BN (F-43m), C on B's site, charge 0, spin 1/2, about C3v symmetry
functional: DD-PBE0 on HSE06 geometries
remark: this charge is never the stable one
total spin population on the B atoms: 0.18 electrons
total spin population on the C atoms: 0.55 electrons
total spin population on the N atoms: 0.27 electrons

coincidence interface of Ir(111) with O-terminated α-quartz SiO2(0001), matched at 13:4 surface cells, rotated by 13.9°, SiO2 strained by -0.4% and -0.4%
functional: RPBE
remark: not checked against measurements; an idealized interface; the partner has distorted; the bare oxygen-rich face may have a lower form
W_sep for cleavage within the Ir, interfacial Ir layer left on the interface: 4.39 J m⁻²

cyclo[CH(Si)CHCHCHCH]/tetragonal MoSi2(112) (Si-terminated)
functional: r2SCAN+rVV10//rev-vdW-DF2
remark: the same calculation in rev-vdW-DF2 missed its lab check
E_f [SiH4(g)/CH4(g)/H2(g) reference]: 5.60 eV

isolated Mg⁰–Cl⁰ atom pair, lowest electronic state found, the interaction energy over the bare nuclei's repulsion
functional: scalar-relativistic r2SCAN
remark: not checked against measurements
interatomic screening function at 1.5 Å separation: 0.00264
interatomic screening function at 1.6 Å separation: 0.000972
interatomic screening function at 1.8 Å separation: -0.00116
interatomic screening function at 2 Å separation: -0.00224

otherwise hydrogen-covered 4H-SiC(000-1), reaction CH3* → CH2* + H* (decomposition of an adsorbed fragment; the group's H moves to a surface C atom that is two bonds from its site) at two neighbouring top atoms (C-CH3 and bare C), 0.98 nm² cell
functional: r2SCAN+rVV10
ZPE correction to the barrier: -0.17 eV
zero-point vibrational energy (ZPVE) correction to the reaction energy: -0.09 eV

saddle point for the gas-phase InF3 + BH3 → InHF2 + BH2F ligand-exchange reaction, singlet path, step 2 of 2
functional: ωB97X-D3(BJ)
In-F internuclear distance for the bond broken in going from reactants to products: 2.35 Å
bond order (Mayer) of the In–F bond broken on going from reactants to products: 0.17
B-H internuclear distance for the bond broken in going from reactants to products: 1.71 Å
bond order (Mayer) of the B–H bond broken on going from reactants to products: 0.30
In–H distance (bond formed in the reaction): 1.75 Å
indium-hydrogen bond order from Mayer analysis for the bond that the reaction forms: 0.66

gaseous Sb(OMe)3, name: trimethoxoantimony
functional: CCSD(T)//ωB97X-D3(BJ)
remark: not checked against measurements
first vertical ionization energy: 9.91 eV
ionization energy (adiabatic): 9.30 eV
adiabatic electron affinity E_ea: 0.16 eV
E(neutral) − E(anion) at the anion's equilibrium geometry: 1.95 eV

HfAl (Cmcm), 0.2 at.% excess Al
functional: RPBE + transition-state theory with r2SCAN vibrations
remark: the same calculation in r2SCAN missed its lab check on diffusion in compounds; a lower path may exist
-d ln D/d(1/k_BT) at 300 °C, D being the net-transport (not tracer) diffusivity of Hf along b: 3.83 eV
log10 of the mass-transport (non-tracer) diffusion coefficient of Hf along the b axis in cm²/s at 100 °C: -54.4
log10 of the mass-transport (non-tracer) diffusion coefficient of Hf along the b axis in cm²/s at 300 °C: -36.6
log10 of the mass-transport (non-tracer) diffusion coefficient of Hf along the b axis in cm²/s at 400 °C: -31.5

clean Mo(110), reaction [C6H17N2Si]* + Mo(C6H6)2 → [C6H17N2Si]Mo(C6H6)* + C6H6 at a full inhibitor layer of bis(dimethylamino)dimethylsilane (bound by SiMe2(NMe2)2 → SiC6H17N2* + ½ H2; 2.0 per nm²), 1.54 nm² cell
functional: rev-vdW-DF2//r2SCAN+rVV10
remark: not checked against measurements; a spectator ligand has slipped on or left its metal; from a constrained structure, not a true saddle
E_a from the adsorbed state: 2.61 eV

alpha-quartz silicon dioxide, substitutional fluorine on the oxygen site, in its lowest form at each charge
functional: DFT (r2SCAN)
remark: not checked against measurements
trap level E_t − E_v (+/-): 4.32 eV
pressure coefficient of ε(+1/-1) − E_V: 11 meV/GPa
pressure dependence of the (+1/-1) level depth below E_C, d(E_C − E_T)/dP: 82 meV/GPa

Si(100)-(2×1) with two H atoms per dimer, one at each end, N atom (in C3H8N; bonded to 2 C, and to Si of the surface) of the adsorbed product of the step Si-H* + Hf(NEtMe)4 → Si-NEtMe* + HfH(NEtMe)3, coverage 0.85 per nm²
functional: r2SCAN+rVV10
remark: the product may have lower forms
d_N-C: 1.46 Å
nitrogen–silicon bond distance to the surface: 1.73 Å
z − z(top heavy atom of the adsorbate-free surface): 1.7 Å

gas-phase reaction InH2(NMe2) → InH2 + NMe2
functional: a collision-limit estimate on ωB97M(2)//PBE0-D3(BJ)
remark: not checked against measurements
log10 of the upper limit to the high-pressure-limit rate constant (s⁻¹) at 200 °C: -11.6
log10 of the upper limit to the high-pressure-limit rate constant (s⁻¹) at 300 °C: -6.3
log10 of the upper limit to the high-pressure-limit rate constant (s⁻¹) at 400 °C: -2.7

amorphous Si3N4 surface with 4.3 NH2 nm⁻² and 4.3 NH nm⁻², reaction N-[C4H8O]* + Hf(MeCp)2Me(OMe) → N-Hf(MeCp)2(OMe)* + [C4H8O]Me* (Hf(MeCp)2Me(OMe) = methoxo(methyl)bis(methylcyclopentadienyl)hafnium) at a full inhibitor layer of butanal (bound by butanal → C4H8O*; 0.9 per nm²), 1.16 nm² cell, gas at 10 Pa
functional: transition-state theory on optB88-vdW//r2SCAN+rVV10
remark: not checked against measurements; a structure isn't fully relaxed; from a constrained structure, not a true saddle; its edge-sharing tetrahedra may be unusually reactive; one patch of a glass that a learned potential made; the final products' energy is unknown; the slab has a lower form; with estimated vibrations
base-10 logarithm of the per-site net rate in s⁻¹ at 150 °C, assuming no competing reactions: -42.6
base-10 logarithm of the per-site net rate in s⁻¹ at 250 °C, assuming no competing reactions: -34.6
base-10 logarithm of the per-site net rate in s⁻¹ at 350 °C, assuming no competing reactions: -29.8

cluster of 5 Ti atoms on the bare ZrN(100) surface, unreacted with the surface
functional: r2SCAN+rVV10
remark: this method missed its lab check
energy of the heaped or upright form less the flat-lying form: 0.25 eV

Br2 on clean anatase TiO2(101), coverage 0.86 per nm², intact
functional: r2SCAN+rVV10
remark: not checked against measurements
adsorbate binding energy E_b (more negative = stronger binding): -0.52 eV

perovskite CaTiO3:La,Al (3 La_Ca + 3 Al_Ti per 8 f.u.), one quasi-random cell, stress-free, space group P1, pseudocubic axes a ≤ b ≤ c, single domain at 0 K and fixed strain
functional: r2SCAN+rVV10 with PBEsol's Born charges and ε∞
remark: this method missed its lab check; the perovskite cell's tilts and polarity may come from its cation order; the cell is polar, so this may be a frozen ferroelectric's response; r2SCAN+rVV10 overestimates undoped CaTiO3's permittivity
mean zero-frequency dielectric permittivity ε(0): 63.7
zero-frequency relative permittivity along a: 71.2
static dielectric constant along b: 77.2
static dielectric constant along c: 42.8

elementary step CH3NH2* + * → CH3* + NH2* on Ir(111)
functional: r2SCAN+rVV10//rev-vdW-DF2
remark: not checked against measurements
energy of reaction with all species adsorbed separately: 0.17 eV

isolated Fe⁰–Sr⁰ atom pair, lowest electronic state found
functional: scalar-relativistic r2SCAN
HOMO energy at 0.25 Å: -3.92 eV
HOMO energy at 0.3 Å: -3.99 eV
HOMO energy at 0.35 Å: -4.84 eV
HOMO energy at 0.4 Å: -4.91 eV
HOMO energy at 0.45 Å: -4.72 eV
HOMO energy at 0.5 Å: -3.08 eV

a-InGaZnO4 (cooling rate 270 K/ps), O atom (neighbours Ga at 1.87 Å (which has 4 O), Ga at 2.04 Å (5 O), Zn at 2.24 Å (5 O), In at 2.25 Å (6 O), Zn at 2.48 Å (3 O); 3.72 Å from the defect) at an O vacancy (charge 0; the missing O was bonded to 1 In and 2 Zn; nearest metals Zn at 1.4 Å, In at 1.7 Å, Zn at 1.8 Å, In at 3.2 Å and Zn at 3.5 Å), 1 eV broadening, energy scale calibrated to ZnO's measured peak
functional: r2SCAN with a full core hole
remark: not checked against measurements; a learned potential made the glass; the structure isn't a minimum in HSE06
peak absorption cross section at the oxygen K edge (1st peak out of 2): 1.10 Mb
peak absorption cross section at the oxygen K edge (2nd peak out of 2): 0.93 Mb

CH2C(C)CH adsorbed on Al-terminated RuAl(100) precovered with 1.9 tmm per nm², 1.07 nm² cell, tmm: trimethylenemethane
functional: rev-vdW-DF2
minimum bond length from adsorbed-species carbon to surface aluminum: 1.90 Å
minimum bond length from adsorbed-species carbon to surface ruthenium: 2.07 Å
adsorbate C–C bond length: 1.45 Å
longest C–H bond in the adsorbed species: 1.10 Å

surface dissociation step SiHF* + * → SiH* + F* on Co/Si-terminated CoSi(100)
functional: harmonic transition-state theory on r2SCAN+rVV10//rev-vdW-DF2
remark: the same calculation in rev-vdW-DF2 missed its lab check on barriers; the slab's lower magnetic state isn't used
lg(k_fwd/s⁻¹) at 200 °C: 4.9
lg(k_fwd/s⁻¹) at 300 °C: 6.3
lg(k_fwd/s⁻¹) at 400 °C: 7.3
log10 of the backward rate constant in site⁻¹ s⁻¹ at 300 °C and unit coverages: 9.7

clean Ru(0001), HfCl4 adsorbed on a full inhibitor layer of 2,2,6,6-tetramethyl-3,5-heptanedione (enol) (bound by Hthd → C11H19O2* + ½ H2; 1.9 per nm²), less one molecule per cell,, 1.57 nm² cell, gas at 10 Pa
functional: transition-state theory on optB88-vdW//r2SCAN+rVV10
remark: not checked against measurements; with estimated vibrations
lg θ_eq for molecular adsorption at 250 °C, with no reactions considered: 0.0

clean (11-20)-oriented GaN surface, reaction Mg(C5H5)2(g) → MgC5H5* + C5H5* (dissociative adsorption; MgC5H5 goes to the Ga atom and C5H5 to the N atom) at two top atoms that surface each other across a trough (bare Ga and bare N), 1.14 nm² cell
functional: ωB97M-V//r2SCAN+rVV10
remark: r2SCAN+rVV10 missed its lab check on barriers; a higher saddle may lie on the way; a lower path may exist; crowded by its periodic images; one fragment hasn't reached its own site; the saddle covers only a later part of the step
activation barrier from the adsorbed state: 3.10 eV
saddle-point energy relative to the separated reactants: 1.12 eV
activation energy for the back reaction: 1.90 eV
max(E_j − E_i) over all states i and later states j of the reaction path: 3.10 eV

gaseous MoH(CO)2, name: dicarbonylhydridomolybdenum
functional: ωB97X-D3(BJ)
zero-point vibrational energy (ZPVE): 0.610 eV
lowest vibrational frequency in the harmonic approximation: 111 cm-1
ω_max (harmonic): 2077 cm-1